{"formula": "orthorhombic Sb2Se3", "case": "W_i defect", "xc": "HSE06", "remark": "a lower state may be missing; spin-orbit coupling matters here, and is left out; less sure for a partly filled d or f shell; a charge may not be stable; this method missed its lab check", "transition level above valence band (-1/-2) [eV]": 1.20, "transition level below conduction band (-1/-2) [eV]": 0.24, "transition level above valence band (-2/-4) [eV]": 1.23, "transition level below conduction band (-2/-4) [eV]": 0.21}
{"formula": "beta-Si3N4", "sg": "#176", "case": "Al_Si-C_Si pair, N↑ − N↓ equivalent to 2 μB at q = +1 and 1 μB at q = 0", "xc": "HSE06", "remark": "the same atoms are lower as another defect", "transition level above valence band (+1/0) [eV]": 0.14, "transition level below conduction band (+1/0) [eV]": 5.63}
{"formula": "diamond cubic Si", "sg": "Fd-3m", "case": "In on Si's site next to interstitial Fe, net spin 4 μB at charge +1 and 3 μB at charge 0", "xc": "DD-r²SCAN", "transition level above valence band (+1/0) [eV]": 0.11, "transition level below conduction band (+1/0) [eV]": 1.04}
{"formula": "tetragonal SrTiO3", "sg": "I4/mcm", "case": "Ag on Ti's site, net spin 1 μB at charge -2 and 0 μB at charge -3", "xc": "r²SCAN", "remark": "depends on the cell's size; may include a distortion of the host itself; this method missed its lab check", "transition level above valence band (-2/-3) [eV]": 1.65, "transition level below conduction band (-2/-3) [eV]": 0.66}
{"formula": "HfZrO4", "sg": "P21", "case": "Pd on Hf's site, an ordered alloy", "xc": "HSE06", "remark": "less sure for a partly filled d or f shell; the host's gap may be too narrow", "transition level above valence band (0/-1) [eV]": 1.99, "transition level below conduction band (0/-1) [eV]": 3.75, "transition level above valence band (-1/-2) [eV]": 2.74, "transition level below conduction band (-1/-2) [eV]": 2.99, "transition level above valence band (-2/-3) [eV]": 3.78, "transition level below conduction band (-2/-3) [eV]": 1.95}
{"formula": "cubic ordered Ga0.875Al0.125As", "sg": "#216", "case": "Cu_i defect, alloy with ordered site occupancies", "xc": "HSE06 + a hydrogenic model with r²SCAN's band mass", "remark": "a lower state may be missing; spin-orbit coupling matters here, and is left out; less sure for a partly filled d or f shell; this method missed its lab check", "transition level above valence band (+1/0) [eV]": 1.48, "transition level below conduction band (+1/0) [eV]": 0.00}
{"formula": "ZnInGaO4", "sg": "R3m", "case": "Pt on Ga's site", "xc": "HSE06", "remark": "not converged with the cell's size; spin-orbit coupling matters here, and is left out; less sure for a partly filled d or f shell; a charge may not be stable; the host's gap may be too narrow", "transition level above valence band (+2/+1) [eV]": 0.04}
{"formula": "alpha-quartz SiO2", "case": "Hf_Si-N_O pair, charge-state-specific ground-state geometry", "xc": "r²SCAN", "remark": "the pair may not be bound; not checked against measurements", "transition level above valence band (+1/0) [eV]": 0.88, "pressure coefficient of the transition level's height above the valence band (+1/0) [meV/GPa]": 67, "pressure coefficient of the transition level's depth below the conduction band (+1/0) [meV/GPa]": 26}
{"formula": "monoclinic HfO2", "sg": "#14", "case": "V_O-V_O pair, O sites: CN = 4 to Hf, d_avg = 2.20 Å, and CN = 4 to Hf, d_avg = 2.20 Å, M = 1 μB (q = -1), 0 μB (q = -2)", "xc": "HISS", "remark": "the spin is unsure; this method missed its lab check", "transition level above valence band (-1/-2) [eV]": 6.07, "transition level below conduction band (-1/-2) [eV]": 0.51}
{"formula": "monoclinic ordered Ga0.125Al0.875N", "sg": "#8", "case": "Re_Ga defect, alloy with ordered site occupancies", "xc": "DD-RSH-CAM", "remark": "spin-orbit coupling matters here, and is left out; less sure for a partly filled d or f shell", "transition level above valence band (+4/+3) [eV]": 0.41, "transition level below conduction band (+4/+3) [eV]": 5.57, "transition level above valence band (+3/+2) [eV]": 0.86, "transition level below conduction band (+3/+2) [eV]": 5.12, "transition level above valence band (+2/+1) [eV]": 2.82, "transition level below conduction band (+2/+1) [eV]": 3.17}
{"formula": "sinoite (Si2N2O)", "case": "B_Si defect, N↑ − N↓ equivalent to 2 μB at q = +1 and 1 μB at q = 0", "xc": "DD-r²SCAN", "transition level above valence band (+1/0) [eV]": 1.14, "transition level below conduction band (+1/0) [eV]": 6.90}
{"formula": "baddeleyite (ZrO2)", "case": "As_O defect, 4e site, 3 Zr + 1 O neighbors, mean distance 2.21 Å", "xc": "DD-RSH-CAM", "remark": "an unsure finite-size correction; this method missed its lab check", "transition level above valence band (+7/+5) [eV]": 1.99, "transition level below conduction band (+7/+5) [eV]": 4.33}
{"formula": "wurtzite ZnO", "case": "vanadium substitutional on Zn, charge-state-specific ground-state geometry", "xc": "DD-r²SCAN", "remark": "not checked against measurements", "transition level above valence band (+2/+1) [eV]": 1.53, "pressure coefficient of the transition level's height above the valence band (+2/+1) [meV/GPa]": -21, "pressure coefficient of the transition level's depth below the conduction band (+2/+1) [meV/GPa]": 36}
{"formula": "rhombohedral YOF", "sg": "#166", "case": "Br_F defect", "xc": "DD-RSH-CAM", "remark": "the carriers may be the host's own; a charge may not be stable; the host's gap may be too wide", "transition level above valence band (+3/+2) [eV]": 1.19, "transition level below conduction band (+3/+2) [eV]": 7.33}
{"formula": "alpha-Al2O3", "sg": "#167", "case": "C_O-Ga_Al pair, charge-state-specific ground-state geometry", "xc": "DD-r²SCAN", "remark": "not checked against measurements", "transition level above valence band (-1/-2) [eV]": 6.64, "pressure coefficient of the transition level's height above the valence band (-1/-2) [meV/GPa]": 31, "pressure coefficient of the transition level's depth below the conduction band (-1/-2) [meV/GPa]": 19}
{"formula": "2H-MoSe2", "sg": "#194", "case": "Bi_Mo defect", "xc": "r²SCAN+rVV10 with HSE06 band edges", "remark": "spin-orbit coupling matters here, and is left out; a charge may not be stable; this method missed its lab check", "transition level above valence band (+1/0) [eV]": 0.09, "transition level below conduction band (+1/0) [eV]": 1.30}
{"formula": "cubic C", "sg": "#227", "case": "Mg_C-H_i pair, N↑ − N↓ equivalent to 1 μB at q = 0 and 0 μB at q = -1", "xc": "DD-r²SCAN", "transition level above valence band (0/-1) [eV]": 2.18, "transition level below conduction band (0/-1) [eV]": 3.41}
{"formula": "rutile TiO2", "sg": "#136", "case": "Ca_Ti defect", "xc": "HSE06", "remark": "the host's gap is unsure", "transition level above valence band (0/-2) [eV]": 0.76, "transition level below conduction band (0/-2) [eV]": 2.66}
{"formula": "MgAl2O4 spinel", "sg": "Fd-3m", "case": "interstitial Pt", "xc": "HSE06", "remark": "a lower state may be missing; spin-orbit coupling matters here, and is left out; less sure for a partly filled d or f shell; the host's gap may be too narrow; the guest may have taken a host atom's site; this method missed its lab check", "transition level above valence band (+4/+2) [eV]": 2.26, "transition level below conduction band (+4/+2) [eV]": 4.92, "transition level above valence band (0/-2) [eV]": 5.74, "transition level below conduction band (0/-2) [eV]": 1.45}
{"formula": "ferroelectric LiTaO3", "sg": "R3c", "case": "Pd on Ta's site", "xc": "DD-RSH-CAM", "remark": "less sure for a partly filled d or f shell; an unsure finite-size correction; a charge may not be stable", "transition level above valence band (-4/-5) [eV]": 5.82, "transition level below conduction band (-4/-5) [eV]": 0.72}
{"formula": "cubic ordered Mg0.75Cd0.25Te", "sg": "#215", "case": "Zr_Cd defect, alloy with ordered site occupancies", "xc": "r²SCAN+rVV10 with HSE06 band edges", "remark": "spin-orbit coupling matters here, and is left out; less sure for a partly filled d or f shell; the host's gap may be too narrow", "transition level above valence band (+2/+1) [eV]": 1.11, "transition level below conduction band (+2/+1) [eV]": 1.64, "transition level above valence band (+1/0) [eV]": 1.95, "transition level below conduction band (+1/0) [eV]": 0.80}
{"formula": "N_ad on free-standing ML GaS", "xc": "HSE06", "remark": "the same atoms are lower as another defect; such values missed their lab check", "transition level above valence band (+1/0) [eV]": 0.31, "transition level below conduction band (+1/0) [eV]": 2.92, "transition level relative to the vacuum level (+1/0) [eV]": -6.46, "transition level above valence band (0/-1) [eV]": 2.21, "transition level below conduction band (0/-1) [eV]": 1.03, "transition level relative to the vacuum level (0/-1) [eV]": -4.57}
{"formula": "zeta-Nb2O5", "case": "Re_Nb defect", "xc": "r²SCAN with HSE06 band edges", "remark": "spin-orbit coupling matters here, and is left out; less sure for a partly filled d or f shell; a charge may not be stable; the host's gap is unsure", "transition level above valence band (+1/0) [eV]": 2.95, "transition level below conduction band (+1/0) [eV]": 1.11, "transition level above valence band (0/-1) [eV]": 3.04, "transition level below conduction band (0/-1) [eV]": 1.02}
{"formula": "rhombohedral Bi2Se3", "sg": "R-3m", "case": "Re on Bi's site", "xc": "r²SCAN+rVV10 with HSE06 band edges", "remark": "spin-orbit coupling matters here, and is left out; less sure for a partly filled d or f shell; a charge may not be stable; this method missed its lab check", "transition level above valence band (+2/+1) [eV]": 0.01, "transition level below conduction band (+2/+1) [eV]": 0.79}